Task: estimate the Meep, on r2SCAN with the gap of HSE06 result for CaCu₃Pt₄O₁₂ (space group Im3̄, no. 204).
Answer: wire-grid extinction ratio at 193 nm 29.3 dB and wire-grid transmittance at 193 nm 28 %

Task: estimate the Meep, on r2SCAN result for CaGaN (space group P4/nmm, no. 129).
Answer: wire-grid extinction ratio at 193 nm 19.2 dB and wire-grid transmittance at 193 nm 27 %

Task: estimate the Meep, on r2SCAN result for fluorite-type PtGa2 (space group Fm-3m).
Answer: wire-grid extinction ratio at 193 nm 19.2 dB and wire-grid transmittance at 193 nm 27 %

Q: What does Meep, on r2SCAN with the gap of HSE06 give for calcite-type FeBO₃?
A: The wire-grid extinction ratio at 193 nm is 9.9 dB and the wire-grid transmittance at 193 nm is 37 %.

Q: What does Meep, on r2SCAN with the gap of HSE06 give for CdAl4As4Se (space group R3m)?
A: The wire-grid extinction ratio at 193 nm is 22.2 dB and the wire-grid transmittance at 193 nm is 34 %.

Task: estimate the an index that was given by hand result for NdMg5Bi4 (space group P-3m1) (gap: HSE06, wavelength: 193, period: 100, width: 30, height: 150) (remark: with an index that was given by hand).
Answer: wire-grid extinction ratio at 193 nm 5.2 dB, wire-grid transmittance at 193 nm 27 %, film's refractive index n at 193 nm 0.48 and film's extinction coefficient k at 193 nm 2.04

Q: What does Meep, on r2SCAN+U with the gap of HSE06 give for MgVO₃ (space group P1̄, no. 2)?
A: The wire-grid extinction ratio at 193 nm is 30.4 dB and the wire-grid transmittance at 193 nm is 31 %.

Q: What does Meep, on r2SCAN+U with the gap of HSE06 give for orthorhombic BiCrO₃?
A: The wire-grid extinction ratio at 193 nm is 31.9 dB and the wire-grid transmittance at 193 nm is 23 %.

Q: What does Meep, on r2SCAN+rVV10 give for CaIn2Bi (space group P4/mmm)?
A: The wire-grid extinction ratio at 193 nm is 7.0 dB and the wire-grid transmittance at 193 nm is 26 %.

Q: What does Meep, on r2SCAN+rVV10 give for Ti3CBi (space group Cmcm)?
A: The wire-grid extinction ratio at 193 nm is 19.0 dB and the wire-grid transmittance at 193 nm is 33 %.

Q: What does Meep, on r2SCAN give for NiAs-type VP?
A: The wire-grid extinction ratio at 193 nm is 22.5 dB and the wire-grid transmittance at 193 nm is 30 %.

Q: What does Meep, on r2SCAN with the gap of HSE06 give for HgBeSi2N4 (space group I-4)?
A: The wire-grid extinction ratio at 193 nm is 18.8 dB and the wire-grid transmittance at 193 nm is 35 %.

Q: What does Meep, on r2SCAN with the gap of HSE06 give for CaCoN (space group P42/mmc)?
A: The wire-grid extinction ratio at 193 nm is 15.9 dB and the wire-grid transmittance at 193 nm is 26 %.

Q: What does Meep, on r2SCAN give for TbCr₆Ge₆ (space group Amm2, no. 38)?
A: The wire-grid extinction ratio at 193 nm is 19.8 dB and the wire-grid transmittance at 193 nm is 33 %.

Task: estimate the Meep, on r2SCAN result for Ba₃MgSi₈ (space group R32, no. 155).
Answer: wire-grid extinction ratio at 193 nm 10.7 dB and wire-grid transmittance at 193 nm 28 %

Task: estimate the Meep, on r2SCAN result for RbAu3Ga2 (space group Pnma).
Answer: wire-grid extinction ratio at 193 nm 10.2 dB and wire-grid transmittance at 193 nm 22 %

Q: What does Meep, on r2SCAN with the gap of G0W0 from r2SCAN give for BaSrZnWO₆ (space group F4̄3m, no. 216) (gap: G0W0, wavelength: 193, period: 100, width: 30, height: 150)?
A: The wire-grid extinction ratio at 193 nm is 39.6 dB and the wire-grid transmittance at 193 nm is 19 %.

Q: What does Meep, on r2SCAN give for MgAgGa (space group Immm, no. 71)?
A: The wire-grid extinction ratio at 193 nm is 3.0 dB and the wire-grid transmittance at 193 nm is 20 %.

Q: What does Meep, on r2SCAN+rVV10 give for chalcopyrite CdSnSb₂?
A: The wire-grid extinction ratio at 193 nm is 9.8 dB and the wire-grid transmittance at 193 nm is 27 %.

Task: estimate the Meep, on r2SCAN with the gap of HSE06 result for AgReF₆ (space group R3̄, no. 148).
Answer: wire-grid extinction ratio at 193 nm 4.2 dB and wire-grid transmittance at 193 nm 75 %

Task: estimate the Meep, on r2SCAN result for Rh₂MnAl (space group Fm3̄m, no. 225).
Answer: wire-grid extinction ratio at 193 nm 14.7 dB and wire-grid transmittance at 193 nm 26 %

Task: estimate the Meep, on r2SCAN+rVV10 result for Sc₄RhTe (space group Pnma, no. 62).
Answer: wire-grid extinction ratio at 193 nm 17.3 dB and wire-grid transmittance at 193 nm 29 %

Task: estimate the Meep, on r2SCAN+D4 result for GeSb₄S₄ (space group P3̄m1, no. 164).
Answer: wire-grid extinction ratio at 193 nm 7.9 dB and wire-grid transmittance at 193 nm 23 %

Task: estimate the Meep, on r2SCAN+rVV10 with the gap of G0W0 from r2SCAN result for rosiaite-type CaSb₂O₆ (gap: G0W0, wavelength: 193, period: 100, width: 30, height: 150).
Answer: wire-grid extinction ratio at 193 nm 3.0 dB and wire-grid transmittance at 193 nm 81 %

Task: estimate the Meep, on r2SCAN with the gap of HSE06 result for diamond-cubic Ge (space group Fd-3m).
Answer: wire-grid extinction ratio at 193 nm 18.0 dB and wire-grid transmittance at 193 nm 40 %

Q: What does Meep, on r2SCAN with the gap of HSE06 give for antifluorite K2O (space group Fm-3m)?
A: The wire-grid extinction ratio at 193 nm is 0.1 dB and the wire-grid transmittance at 193 nm is 96 %.

Task: estimate the Meep, on r2SCAN+rVV10 result for Cu₂MgGeTe₄ (space group I4̄2m, no. 121) (gap: own, wavelength: 193, period: 100, width: 30, height: 150).
Answer: wire-grid extinction ratio at 193 nm 20.9 dB and wire-grid transmittance at 193 nm 31 %

Q: What does Meep, on r2SCAN+rVV10 give for Y₄Bi₃Te (space group I4/mmm, no. 139)?
A: The wire-grid extinction ratio at 193 nm is 20.4 dB and the wire-grid transmittance at 193 nm is 31 %.

Task: estimate the Meep, on r2SCAN result for rock-salt InTe.
Answer: wire-grid extinction ratio at 193 nm 13.4 dB and wire-grid transmittance at 193 nm 25 %

Task: estimate the Meep, on r2SCAN result for Sc₂CuSi₂ (space group C2/m, no. 12).
Answer: wire-grid extinction ratio at 193 nm 20.8 dB and wire-grid transmittance at 193 nm 31 %

Task: estimate the Meep, on r2SCAN result for ReNi₇ (space group Fm3̄m, no. 225).
Answer: wire-grid extinction ratio at 193 nm 18.4 dB and wire-grid transmittance at 193 nm 28 %

Q: What does Meep, on r2SCAN+rVV10 give for Zr₂NiAs (space group P2₁/m, no. 11)?
A: The wire-grid extinction ratio at 193 nm is 22.0 dB and the wire-grid transmittance at 193 nm is 30 %.